amorphous Al<sub>2</sub>O<sub>3</sub> film on a β-Ga<sub>2</sub>O<sub>3</sub>(-201) substrate, model's only O atom bonded to two Al in the amorphous Al2O3 in a stack by PBEsol on HSE06 geometries (remark: atoms' shifts narrowly missed their lab check; one small model of the interface; the glass has partly ordered; includes this model's interface dipole) => initial-state O 1s binding-energy shift (relative to the mean line inside the β-Ga2O3) -0.72 eV
atomic O adsorbed on fluorinated monoclinic HfO2(001), with 7.6 bridging F per nm², adsorbate loading of 0.95 per nm² by r²SCAN+rVV10 (remark: one of several forms of this termination; the surface is metastable, as it has a lower form) => shortest O(adsorbate)-Hf(surface) bond length 2.07 angstrom, nearest adsorbate O–surface O bond distance 1.49 angstrom
amorphous InGaZnO<sub>4</sub>, O atom (bonded to 1 In and 2 Ga; 3.49 Å from the defect) at interstitial H (charge -1; as a hydroxyl; nearest metals In at 2.6 Å, Zn at 2.6 Å, Ga at 2.7 Å, In at 2.7 Å and In at 2.7 Å) by DFT (r2SCAN) (remark: not checked against measurements; a learned potential made the glass; metals trap two of the electrons, and in HSE06 such forms are almost never as stable as charge +1; without the cell's charged background, about 0.2 eV higher per unit of positive charge; with the core hole its sign may differ) => initial-state ΔBE(O 1s) vs. the O mean in the defect-free film -0.50 eV, O 1s BE shift (initial state only, same atom, defective minus pristine) -0.02 eV
aluminum nitride, Sn-on-Al substitution by DD-RSH-CAM => d<sub>min</sub>(Sn–N), q = +1 2.01 angstrom, distance of the Sn atom from the lattice site, charge +1 0.01 angstrom, d<sub>min</sub>(Sn–N), q = -1 2.13 angstrom, distance of the Sn atom from the lattice site, charge -1 0.07 angstrom
amorphous InGaZnO<sub>4</sub> capped with amorphous Al<sub>2</sub>O<sub>3</sub>, Ga atom (bonded to 4 O at 1.83 to 1.89 Å; 2.6 Å from the defect's centre; 0.8 Å into the amorphous InGaZnO4 from the interface) at an O vacancy with added 2 H (charge +4; 1.8 Å into the amorphous InGaZnO4 from the interface) in a stack by PBEsol ΔSCF on HSE06 geometries (remark: atoms' shifts narrowly missed their lab check; one small model of the interface; includes a wider rearrangement of the stack; atoms move off their sites; the passivant doesn't stay bonded at the defect; the defect has rebonded away from its first site) => E<sub>B</sub> − ⟨E<sub>B</sub>⟩ for Ga 2p (average taken inside the amorphous InGaZnO<sub>4</sub> without the defect) 0.92 eV, Ga 2p core-level shift in the initial-state approximation, relative to the average for atoms inside the amorphous InGaZnO<sub>4</sub> in the absence of the defect 0.73 eV, total minus initial-state Ga 2p BE shift, both measured from the mean line inside the amorphous InGaZnO<sub>4</sub> with the defect absent 0.19 eV
antiphase boundary on (1 1 0) with displacement vector 1/2[1 -1 0] in L12 Al3Sc by DFT (r2SCAN) => distance from the center of the largest interstitial hole to the nearest nucleus 2.05 angstrom
symmetric Σ17 (334) [1-10] tilt grain boundary in face-centered cubic iridium by DFT (PBEsol) (remark: not checked against measurements) => W<sub>sep</sub> (work of separation) 4.35 J m⁻²
isolated slab with 6 metal-atom layers built from bulk P21/c Hf<sub>0.5</sub>Zr<sub>0.5</sub>O<sub>2</sub> in the (001) orientation, 1 HF adsorbed on each side of the slab per 27 Å² cell, alternating Hf and Zr cation planes by r²SCAN on r²SCAN+rVV10 geometries (remark: not checked against measurements; sensitive to the arrangement of H) => abs. face-to-face vacuum-level offset 0.11 eV